Within PBEsol, La-doped antipolar orthorhombic Pbca ZrO2 with 12.5% La on the cation sites and 3.12% charge-compensating O vacancies on the O sites (Zr28La4O62 SQS supercell, one configuration, matched to the polar phase's (001) plane at -2% biaxial strain, own lowest-energy orientation) (remark: not checked against measurements) is found to have a shortest axis of the pseudocubic unit cell of 5.025 angstrom, an intermediate pseudo-cubic cell parameter of 5.152 angstrom and a longest pseudocubic lattice constant of 5.307 angstrom.

Within LDA, tetragonal P42/nmc HfO2 with La and P substituting 6.25% and 6.25% of the cations, respectively (σ = 0, single SQS configuration, Hf28La2P2O64) (remark: not checked against measurements; the tetragonal cell is distorted, and is tetragonal only on average) is found to have a shortest axis of the pseudocubic unit cell of 5.042 angstrom, an intermediate pseudo-cubic cell parameter of 5.065 angstrom and a longest pseudocubic lattice constant of 5.134 angstrom.

polar orthorhombic (Pca21) HfO2 with Al on 12.5% of the cation sites and compensating vacancies on 3.12% of the O sites (clamped to the polar phase's (001) plane at -2% biaxial strain, in its own lowest orientation, one quasi-random Hf28Al4O62 cell) was studied in r2SCAN+rVV10 (remark: not checked against measurements), where its shortest axis of the pseudocubic unit cell equals 4.874 angstrom, its intermediate pseudo-cubic cell parameter equals 5.143 angstrom and its longest pseudocubic lattice constant equals 5.279 angstrom.

Within r2SCAN+rVV10, ZrO2 + 3.12 at.% Sr + 6.25 at.% Ta (cation basis), orthorhombic Pbca, antipolar (σ = 0, single SQS configuration, Zr29Ta2SrO64) (remark: not checked against measurements) is found to have a shortest axis of the pseudocubic unit cell of 5.038 angstrom, an intermediate pseudo-cubic cell parameter of 5.092 angstrom and a longest pseudocubic lattice constant of 5.263 angstrom.

Within LDA, Ca-doped antipolar orthorhombic Pbca Hf0.5Zr0.5O2 with 6.25% Ca on the cation sites and 3.12% charge-compensating O vacancies on the O sites (Hf15Zr15Ca2O62 SQS supercell, one configuration, matched to the polar phase's (111) plane at 0% biaxial strain, own lowest-energy orientation) (remark: not checked against measurements) is found to have a shortest axis of the pseudocubic unit cell of 4.977 angstrom, an intermediate pseudo-cubic cell parameter of 5.057 angstrom and a longest pseudocubic lattice constant of 5.208 angstrom.

Within LDA, antipolar orthorhombic (Pbca) HfO2 with Ti on 12.5% of the cation sites (clamped to the polar phase's (001) plane at 0% biaxial strain, in its own lowest orientation, one quasi-random Hf28Ti4O64 cell) (remark: not checked against measurements) is found to have a shortest axis of the pseudocubic unit cell of 4.937 angstrom, an intermediate pseudo-cubic cell parameter of 4.957 angstrom and a longest pseudocubic lattice constant of 5.156 angstrom.

HfO2 in the monoclinic P21/c structure, Ca content 3.12% of cation sites, oxygen-vacancy content 1.56% compensating and 1.56% uncompensated, per oxygen site (σ = 0, single SQS configuration, Hf31CaO62) was studied in HSE06 (remark: not checked against measurements), where its shortest axis of the pseudocubic unit cell equals 5.135 angstrom, its intermediate pseudo-cubic cell parameter equals 5.176 angstrom and its longest pseudocubic lattice constant equals 5.307 angstrom.

Within r2SCAN+rVV10, Pca2₁ ZrO2 with 12.5% Ti on the cation sites (Zr28Ti4O64 SQS supercell, one configuration, matched to the polar phase's (001) plane at +2% biaxial strain, own lowest-energy orientation) (remark: not checked against measurements) is found to have a shortest axis of the pseudocubic unit cell of 4.983 angstrom, an intermediate pseudo-cubic cell parameter of 5.117 angstrom and a longest pseudocubic lattice constant of 5.365 angstrom.

tetragonal P42/nmc ZrO2 with La and V substituting 3.12% and 3.12% of the cations, respectively (σ = 0, single SQS configuration, Zr30LaVO64) was studied in r2SCAN+rVV10 (remark: not checked against measurements), where its shortest axis of the pseudocubic unit cell equals 5.098 angstrom, its intermediate pseudo-cubic cell parameter equals 5.105 angstrom and its longest pseudocubic lattice constant equals 5.217 angstrom.

polar orthorhombic (Pca21) Hf0.5Zr0.5O2 with La on 6.25% of the cation sites and Ta on 6.25% of the cation sites (clamped to the polar phase's (001) plane at +2% biaxial strain, in its own lowest orientation, one quasi-random Hf14Zr14La2Ta2O64 cell) was studied in PBEsol (remark: not checked against measurements), where its shortest axis of the pseudocubic unit cell equals 5.010 angstrom, its intermediate pseudo-cubic cell parameter equals 5.173 angstrom and its longest pseudocubic lattice constant equals 5.368 angstrom.

antipolar orthorhombic (Pbca) ZrO2 with Gd on 12.5% of the cation sites and compensating vacancies on 3.12% of the O sites (clamped to the polar phase's (111) plane at -2% biaxial strain, in its own lowest orientation, one quasi-random Zr28Gd4O62 cell) was studied in r2SCAN+rVV10 (remark: not checked against measurements), where its shortest axis of the pseudocubic unit cell equals 5.094 angstrom, its intermediate pseudo-cubic cell parameter equals 5.129 angstrom and its longest pseudocubic lattice constant equals 5.215 angstrom.

Within r2SCAN, antipolar HfO2 (orthorhombic, Pbca, No. 61) with site occupancies of 6.25% Gd (cation) and 3.12% F (anion) (σ = 0, single SQS configuration, Hf30Gd2O62F2) (remark: not checked against measurements) is found to have a shortest axis of the pseudocubic unit cell of 5.031 angstrom, an intermediate pseudo-cubic cell parameter of 5.094 angstrom and a longest pseudocubic lattice constant of 5.252 angstrom.